Crystal  Symmetry  Functional  Result
F6 Na3 Tl1  R3  r²SCAN  ρ 4.50 g cm⁻³; crystal binding energy relative to isolated atoms 3.67 eV atom⁻¹
K2 P2 Pt1  Cmcm  r2SCAN+rVV10  ρ 4.33 g cm⁻³; E_hull (compound itself excluded from the hull) 29 meV/atom; crystal binding energy relative to isolated atoms 3.64 eV atom⁻¹
Al1 C3 N1 Si3  C222₁  r2SCAN+D4  ρ 3.25 g cm⁻³; E_hull (compound itself excluded from the hull) 79 meV/atom
In1 Na1 S2  R-3m  r²SCAN  ρ 3.99 g cm⁻³